Simulation summary

Formula & System & Method & Valence band maximum below the vacuum level [eV] \\
\hline
La$_2$Ti$_2$O$_7$ (lanthanum dititanate) & (110) thin film, about 12 Å thick (on the ordered crystal's own axes) & HISS & 7.68 \\